Relaxed structures from a DFT study of interstitial Ni at the Ga core of the perfect 60° dislocation in GaAs (F-43m)

They can include metastable forms and reference structures, such as a clean host or a free molecule. Learned potentials proposed many of the starting structures, and made any amorphous part.

The defect in the dipole's cell (As288Ga288Ni), relaxed in r2SCAN:
577
Lattice="18.9511 -19.7375 -0.8986 22.6495 19.7375 0.508 0 0 16.0337" pbc="T T T"
As 23.008 -3.708 0.009
Ga 18.337 -2.873 -0.004
Ga 25.31 -2.871 0.01
Ga 23.177 -6.17 0.14
As 16.1 -3.743 0.087
As 20.651 -16.856 0.218
Ga 23.032 -16.025 0.212
As 23.192 -13.558 0.24
As 25.603 -10.281 0.231
Ga 20.93 -9.444 0.226
As 20.871 -6.986 0.164
As 27.946 -6.935 0.202
Ga 16.269 -6.181 0.227
As 30.311 -3.467 0.164
Ga 16.16 -15.996 0.293
As 16.289 -13.55 0.341
Ga 25.555 -12.77 0.253
Ga 18.593 -12.722 0.275
As 18.626 -10.27 0.273
Ga 27.948 -9.453 0.268
Ga 30.287 -6.018 0.262
Ga 14.073 -9.454 0.397
As 14.011 -7.037 0.398
Ga 11.637 -3.012 0.422
As 11.134 -0.637 0.385
As 11.79 -10.255 0.525
Ga 32.846 -2.825 0.475
Ga 9.467 -6.364 0.628
As 7.155 -7.048 0.732
As 40.387 -0.42 0.658
Ga 36.056 0.494 0.731
As 9.462 -3.981 0.75
As 33.734 -0.472 0.779
Ga 5.158 -2.857 0.882
As 36.508 2.912 0.868
Ga 1.178 0.448 1.047
Ga 34.454 7.082 0.981
As 5.701 -0.441 1.077
Ga 8.129 0.331 1.07
As 8.824 2.741 1.14
Ga 32.14 4.074 1.069
As 32.132 6.443 1.096
As 29.906 3.202 1.19
As 11.316 5.994 1.25
Ga 27.577 7.061 1.236
Ga 29.812 10.282 1.172
Ga 11.361 3.445 1.266
As 25.325 6.181 1.35
Ga 13.653 6.913 1.325
As 13.654 9.431 1.272
As 27.524 9.486 1.26
Ga 15.996 10.264 1.345
As 16.045 12.752 1.346
Ga 25.322 13.59 1.344
Ga 25.472 3.733 1.396
As 18.41 6.15 1.405
Ga 20.716 6.982 1.401
As 20.667 9.444 1.376
Ga 22.972 10.28 1.353
As 23.018 12.739 1.383
Ga 18.402 13.558 1.396
As 18.578 16.028 1.444
As 25.489 16.043 1.424
As 14.447 -0.539 1.543
As 16.26 2.835 1.459
As 23.231 2.859 1.498
Ga 18.564 3.685 1.487
Ga 20.958 16.874 1.459
Ga 30.398 0.889 1.635
As 21.385 -0.436 1.74
As 28.342 -0.338 1.717
Ga 16.679 0.387 1.663
Ga 23.649 0.419 1.713
As 19.519 -3.71 2.023
Ga 21.794 -2.877 1.982
As 26.604 -3.652 2.053
Ga 14.93 -2.922 2.073
Ga 28.944 -2.756 2.091
Ga 19.553 -16.013 2.234
Ga 22.046 -12.728 2.246
As 22.094 -10.263 2.231
Ga 24.424 -9.451 2.225
As 17.42 -7.003 2.231
As 24.388 -6.974 2.158
Ga 19.698 -6.164 2.16
Ga 26.714 -6.134 2.18
As 17.22 -16.871 2.277
As 19.717 -13.555 2.27
As 29.115 -10.328 2.292
Ga 17.485 -9.447 2.283
As 31.467 -6.903 2.3
Ga 15.186 -12.71 2.36
As 15.2 -10.277 2.384
Ga 12.866 -6.25 2.42
As 12.745 -3.838 2.406
Ga 33.844 -6.145 2.457
As 33.997 -3.663 2.509
Ga 10.637 -9.502 2.553
As 10.609 -7.106 2.608
Ga 36.43 -2.869 2.57
As 37.002 -0.44 2.735
Ga 39.37 0.433 2.706
Ga 32.583 0.721 2.696
Ga 6.066 -6.207 2.762
Ga 8.45 -3.091 2.797
As 6.146 -3.775 2.862
Ga 35.467 3.811 2.885
As 2.255 -0.412 3.046
As 33.183 3.084 2.988
As 35.545 6.231 2.957
As 9.04 -0.725 3.097
Ga 4.639 0.437 3.077
As 5.208 2.862 3.112
Ga 7.656 3.617 3.14
Ga 30.986 7.151 3.127
Ga 28.763 3.924 3.208
As 7.761 6.108 3.163
As 28.714 6.331 3.248
Ga 10.14 6.882 3.233
As 30.96 9.546 3.169
As 12.673 2.704 3.308
As 24.112 9.455 3.35
Ga 12.484 10.306 3.255
Ga 26.392 10.307 3.279
As 26.416 12.744 3.332
Ga 13.146 0.235 3.427
As 26.607 2.92 3.422
Ga 14.996 3.633 3.421
As 14.883 6.117 3.353
As 21.889 6.161 3.41
Ga 17.211 6.962 3.396
Ga 24.169 7.004 3.359
As 17.178 9.439 3.358
Ga 19.505 10.264 3.38
As 19.559 12.733 3.397
Ga 21.887 13.57 3.394
Ga 24.413 16.891 3.442
As 19.778 2.859 3.515
Ga 22.054 3.704 3.485
As 22.071 16.033 3.454
As 17.907 -0.442 3.713
Ga 20.17 0.412 3.701
Ga 27.102 0.511 3.674
As 24.868 -0.422 3.756
As 23.019 -3.702 4.014
Ga 18.334 -2.875 4.004
Ga 25.324 -2.862 4.011
Ga 23.181 -6.166 4.145
As 16.098 -3.747 4.095
As 20.657 -16.856 4.228
Ga 23.034 -16.023 4.221
As 23.194 -13.556 4.249
As 25.606 -10.276 4.238
Ga 20.93 -9.446 4.233
As 20.875 -6.986 4.171
As 27.953 -6.925 4.208
Ga 16.265 -6.185 4.234
As 30.325 -3.442 4.174
Ga 16.131 -16.022 4.288
As 16.28 -13.569 4.345
Ga 25.557 -12.766 4.261
Ga 18.585 -12.731 4.281
As 18.625 -10.276 4.28
Ga 27.952 -9.444 4.275
Ga 30.293 -5.998 4.27
Ga 14.067 -9.466 4.403
As 14.008 -7.045 4.405
Ga 11.636 -3.008 4.432
As 11.132 -0.633 4.394
As 11.784 -10.275 4.531
Ga 32.85 -2.739 4.493
Ga 9.466 -6.358 4.639
As 7.154 -7.037 4.748
As 40.444 -0.438 4.689
As 33.459 -0.305 4.716
Ga 35.888 0.461 4.712
As 9.462 -3.977 4.76
Ga 5.152 -2.857 4.891
As 36.468 2.879 4.86
Ga 32.154 3.964 5.034
Ga 34.445 7.058 4.982
As 5.693 -0.44 5.087
Ga 8.124 0.33 5.079
Ga 1.207 0.446 5.067
As 8.823 2.741 5.149
As 32.138 6.357 5.084
As 29.915 3.121 5.177
Ga 29.808 10.295 5.195
Ga 11.361 3.446 5.274
As 11.317 5.996 5.258
Ga 13.654 6.915 5.333
Ga 27.556 7.099 5.259
As 13.656 9.436 5.28
As 27.515 9.515 5.277
Ga 25.454 3.741 5.423
As 18.412 6.152 5.415
As 25.317 6.189 5.365
Ga 20.718 6.984 5.412
As 20.667 9.448 5.388
Ga 16.001 10.259 5.357
Ga 22.972 10.284 5.363
As 16.059 12.746 5.363
As 23.014 12.744 5.393
Ga 18.415 13.555 5.409
Ga 25.321 13.588 5.356
As 25.482 16.043 5.435
As 16.263 2.834 5.468
As 23.219 2.861 5.509
Ga 18.567 3.686 5.497
As 18.607 16.022 5.471
Ga 20.983 16.865 5.48
As 14.449 -0.539 5.551
As 21.377 -0.438 5.744
Ga 16.682 0.387 5.671
Ga 23.638 0.422 5.714
As 28.288 -0.358 5.754
As 19.518 -3.712 6.028
Ga 21.793 -2.879 5.985
As 26.602 -3.657 6.06
Ga 14.929 -2.924 6.081
Ga 28.946 -2.773 6.109
Ga 30.267 0.913 6.097
Ga 19.544 -16.015 6.236
As 22.093 -10.265 6.239
Ga 24.423 -9.452 6.232
As 17.418 -7.006 6.237
As 24.386 -6.977 6.165
Ga 19.697 -6.166 6.165
Ga 26.712 -6.138 6.187
As 17.209 -16.875 6.275
As 19.713 -13.557 6.277
Ga 22.043 -12.73 6.252
As 29.117 -10.324 6.298
Ga 17.483 -9.451 6.288
As 31.469 -6.896 6.306
Ga 15.182 -12.716 6.362
As 15.198 -10.283 6.39
Ga 12.864 -6.253 6.426
As 12.744 -3.842 6.413
Ga 33.844 -6.129 6.455
As 34.001 -3.643 6.499
Ga 10.635 -9.509 6.556
As 10.608 -7.112 6.613
Ga 36.433 -2.86 6.58
As 36.971 -0.428 6.691
Ga 39.351 0.431 6.686
Ga 6.064 -6.202 6.776
Ga 8.448 -3.091 6.807
Ga 32.574 0.731 6.807
As 6.144 -3.771 6.872
Ga 35.47 3.801 6.883
As 33.185 3.084 7.011
As 35.542 6.223 6.963
As 9.04 -0.725 7.106
As 2.259 -0.413 7.072
Ga 4.642 0.437 7.095
As 5.208 2.863 7.121
Ga 7.657 3.618 7.148
Ga 31.003 7.109 7.115
Ga 28.765 3.933 7.179
As 7.762 6.11 7.171
As 28.715 6.333 7.241
Ga 10.141 6.884 7.24
As 30.966 9.514 7.168
As 12.673 2.703 7.315
Ga 12.485 10.311 7.261
Ga 26.39 10.308 7.304
As 26.416 12.745 7.348
Ga 13.147 0.234 7.435
As 26.613 2.913 7.43
Ga 14.996 3.632 7.428
As 14.884 6.117 7.359
As 21.889 6.159 7.423
Ga 17.211 6.963 7.407
Ga 24.168 7.006 7.376
As 17.178 9.442 7.373
As 24.11 9.457 7.362
Ga 19.504 10.268 7.394
As 19.556 12.738 7.418
Ga 21.887 13.569 7.412
As 19.779 2.858 7.528
Ga 22.054 3.702 7.504
As 22.072 16.03 7.485
Ga 24.412 16.891 7.459
As 17.909 -0.442 7.722
Ga 20.173 0.411 7.712
Ga 27.042 0.489 7.703
As 24.822 -0.435 7.769
As 23.008 -3.71 8.019
Ga 18.336 -2.876 8.011
Ga 25.311 -2.873 8.015
As 16.099 -3.747 8.102
As 20.648 -16.856 8.233
Ga 23.029 -16.024 8.227
As 25.605 -10.279 8.245
Ga 20.927 -9.448 8.24
As 20.869 -6.989 8.178
As 27.951 -6.93 8.215
Ga 16.265 -6.186 8.241
Ga 23.175 -6.172 8.152
As 30.328 -3.449 8.185
Ga 16.135 -16.019 8.291
As 23.191 -13.558 8.255
Ga 25.555 -12.769 8.269
Ga 18.584 -12.731 8.288
As 18.622 -10.277 8.287
Ga 27.951 -9.449 8.283
Ga 30.291 -6.006 8.279
As 16.28 -13.567 8.351
Ga 14.066 -9.466 8.408
As 14.008 -7.045 8.411
Ga 11.636 -3.012 8.439
As 11.134 -0.637 8.4
As 11.783 -10.274 8.535
Ga 32.866 -2.767 8.502
Ga 9.467 -6.365 8.646
As 33.557 -0.358 8.723
As 40.389 -0.423 8.703
Ga 35.935 0.456 8.705
As 7.156 -7.052 8.752
As 9.462 -3.982 8.767
Ga 5.156 -2.854 8.902
As 36.478 2.88 8.862
Ga 34.444 7.06 8.984
As 5.702 -0.44 9.098
Ga 8.13 0.332 9.089
Ga 1.176 0.448 9.079
Ga 32.158 3.956 9.061
As 32.141 6.349 9.098
As 8.825 2.741 9.157
As 29.9 3.148 9.161
Ga 29.814 10.276 9.195
Ga 11.362 3.446 9.281
As 11.318 5.995 9.264
Ga 13.655 6.914 9.339
Ga 27.574 7.063 9.281
As 13.656 9.434 9.285
As 27.524 9.487 9.29
Ga 25.474 3.734 9.44
As 18.41 6.148 9.423
As 25.323 6.182 9.376
Ga 20.716 6.981 9.422
As 20.666 9.444 9.396
Ga 15.996 10.273 9.366
Ga 22.97 10.281 9.375
As 23.017 12.74 9.405
As 16.044 12.767 9.376
Ga 18.402 13.572 9.425
Ga 25.32 13.592 9.367
As 25.487 16.044 9.446
As 16.26 2.833 9.476
As 23.232 2.86 9.524
Ga 18.564 3.683 9.506
As 18.575 16.045 9.503
Ga 20.959 16.875 9.499
As 14.448 -0.542 9.56
As 28.274 -0.372 9.749
Ga 16.68 0.385 9.679
Ga 23.637 0.419 9.743
As 21.376 -0.438 9.761
Ga 30.281 0.895 9.916
As 19.518 -3.712 10.038
Ga 21.794 -2.88 9.996
As 26.578 -3.672 10.062
Ga 14.929 -2.926 10.089
Ga 28.912 -2.796 10.096
Ga 19.546 -16.013 10.244
As 22.089 -10.267 10.246
Ga 24.419 -9.46 10.239
As 17.418 -7.004 10.245
As 24.377 -6.985 10.172
Ga 19.696 -6.165 10.174
Ga 26.701 -6.153 10.191
As 17.207 -16.864 10.287
As 19.713 -13.555 10.285
Ga 22.042 -12.732 10.26
As 29.112 -10.333 10.306
Ga 17.483 -9.448 10.295
As 31.46 -6.915 10.313
Ga 15.181 -12.71 10.365
As 15.196 -10.278 10.396
Ga 12.865 -6.257 10.434
As 12.744 -3.844 10.421
Ga 33.827 -6.117 10.478
Ga 10.636 -9.515 10.566
As 10.608 -7.117 10.622
As 33.939 -3.621 10.561
Ga 36.379 -2.843 10.619
Ga 39.312 0.446 10.72
Ga 32.553 0.698 10.708
Ga 6.066 -6.206 10.778
Ga 8.451 -3.092 10.814
As 36.897 -0.398 10.754
As 6.148 -3.775 10.878
Ga 35.477 3.811 10.88
As 33.205 3.035 11.028
As 35.539 6.23 10.966
As 9.043 -0.726 11.114
As 2.256 -0.413 11.07
Ga 4.64 0.438 11.098
As 5.206 2.863 11.127
Ga 31.005 7.106 11.128
Ga 7.655 3.616 11.155
Ga 28.817 3.866 11.238
As 7.759 6.106 11.178
Ga 10.139 6.879 11.248
As 30.966 9.51 11.177
As 12.672 2.703 11.324
As 28.734 6.283 11.267
Ga 12.483 10.298 11.267
Ga 26.392 10.306 11.304
Ga 13.147 0.234 11.443
As 26.635 2.898 11.449
Ga 14.994 3.631 11.437
As 14.881 6.116 11.368
As 21.889 6.158 11.43
Ga 17.209 6.961 11.412
Ga 24.169 7.002 11.383
As 17.177 9.439 11.375
As 24.112 9.454 11.369
Ga 19.504 10.264 11.399
As 19.558 12.733 11.418
As 26.418 12.743 11.352
Ga 21.887 13.568 11.418
As 19.778 2.857 11.535
Ga 22.054 3.701 11.511
As 22.073 16.03 11.486
Ga 24.413 16.891 11.466
As 17.904 -0.444 11.732
Ga 20.166 0.41 11.724
Ga 27.087 0.474 11.731
As 24.851 -0.435 11.789
As 23.01 -3.708 12.03
Ga 18.335 -2.877 12.021
Ga 25.314 -2.875 12.031
As 16.097 -3.749 12.111
As 20.649 -16.855 12.24
Ga 23.03 -16.026 12.236
Ga 20.933 -9.441 12.249
As 20.872 -6.984 12.187
As 27.915 -6.97 12.224
Ga 23.178 -6.17 12.162
As 30.212 -3.564 12.181
Ga 16.174 -15.955 12.297
As 23.187 -13.562 12.264
Ga 25.549 -12.779 12.277
Ga 18.599 -12.709 12.296
As 18.629 -10.261 12.296
As 25.592 -10.294 12.255
Ga 27.934 -9.475 12.292
Ga 16.264 -6.188 12.25
Ga 30.245 -6.079 12.281
As 16.294 -13.521 12.361
Ga 14.065 -9.471 12.419
As 14.007 -7.049 12.421
Ga 11.638 -3.012 12.447
As 11.135 -0.637 12.411
As 11.782 -10.285 12.547
Ga 32.626 -2.812 12.523
Ga 9.468 -6.363 12.653
As 40.406 -0.43 12.693
Ga 35.898 0.625 12.73
As 7.156 -7.045 12.757
As 9.464 -3.982 12.775
Ga 5.157 -2.857 12.907
As 32.762 -0.366 12.874
As 36.522 2.983 12.885
Ga 34.444 7.046 13
As 5.699 -0.441 13.103
Ga 8.128 0.33 13.095
Ga 1.19 0.451 13.08
Ga 32.161 3.928 13.062
As 32.141 6.327 13.104
As 8.823 2.74 13.165
As 29.969 2.988 13.198
Ga 29.812 10.285 13.197
Ga 11.36 3.445 13.29
As 11.315 5.994 13.274
Ga 13.652 6.912 13.348
Ga 27.571 7.074 13.273
As 13.652 9.43 13.295
As 27.523 9.494 13.289
Ga 25.473 3.729 13.442
As 18.409 6.15 13.43
As 25.325 6.179 13.38
Ga 20.715 6.981 13.429
As 20.667 9.444 13.402
Ga 15.996 10.259 13.369
Ga 22.971 10.281 13.38
As 16.049 12.746 13.372
As 23.017 12.74 13.41
Ga 18.405 13.555 13.424
Ga 25.322 13.588 13.373
As 16.26 2.834 13.485
As 23.231 2.858 13.528
Ga 18.564 3.684 13.514
As 18.587 16.025 13.487
As 25.488 16.042 13.452
Ga 20.966 16.866 13.501
As 14.448 -0.541 13.569
Ga 16.68 0.386 13.689
Ga 23.636 0.417 13.747
As 21.376 -0.439 13.767
As 28.356 -0.401 13.764
Ga 30.508 0.659 13.809
As 19.519 -3.711 14.047
Ga 21.794 -2.879 14.006
As 26.57 -3.685 14.085
Ga 14.93 -2.925 14.098
Ga 28.901 -2.818 14.124
As 24.374 -6.988 14.185
Ga 19.698 -6.163 14.184
Ga 26.698 -6.16 14.209
As 17.218 -16.83 14.292
Ga 19.562 -16.002 14.255
As 19.717 -13.547 14.294
Ga 22.046 -12.729 14.271
As 22.09 -10.266 14.256
As 29.109 -10.336 14.316
Ga 24.418 -9.461 14.25
Ga 17.487 -9.444 14.307
As 17.42 -7.001 14.256
As 31.453 -6.921 14.321
Ga 15.187 -12.701 14.387
As 15.201 -10.271 14.411
Ga 12.865 -6.255 14.443
As 12.745 -3.843 14.43
Ni 34.43 0.004 14.418
Ga 33.827 -6.145 14.463
As 33.945 -3.662 14.478
Ga 10.636 -9.513 14.573
As 10.608 -7.115 14.63
Ga 36.37 -2.88 14.578
As 36.927 -0.449 14.713
Ga 39.363 0.493 14.686
Ga 6.067 -6.206 14.786
Ga 8.451 -3.092 14.821
As 6.148 -3.775 14.886
Ga 35.491 3.822 14.928
As 35.546 6.242 14.992
As 9.042 -0.726 15.122
As 2.257 -0.413 15.077
Ga 4.641 0.437 15.106
As 5.205 2.862 15.136
As 33.19 3.154 15.094
Ga 30.994 7.116 15.119
Ga 7.655 3.615 15.165
Ga 28.815 3.864 15.186
As 7.758 6.105 15.188
As 28.728 6.282 15.242
As 30.963 9.519 15.176
As 12.671 2.703 15.333
Ga 10.138 6.877 15.259
Ga 12.479 10.295 15.28
Ga 26.394 10.304 15.31
Ga 32.334 0.899 15.395
As 26.638 2.893 15.439
Ga 14.994 3.632 15.446
As 14.881 6.117 15.377
As 21.89 6.159 15.436
Ga 17.209 6.962 15.421
Ga 24.17 7.003 15.385
As 17.176 9.439 15.384
As 24.113 9.454 15.375
Ga 19.503 10.263 15.406
As 19.557 12.732 15.425
As 26.419 12.741 15.359
Ga 21.887 13.565 15.423
Ga 13.146 0.234 15.452
As 19.778 2.858 15.542
Ga 22.054 3.701 15.515
As 22.076 16.027 15.49
Ga 24.415 16.891 15.47
As 17.908 -0.441 15.741
Ga 20.171 0.412 15.731
Ga 27.101 0.468 15.702
As 24.858 -0.432 15.78
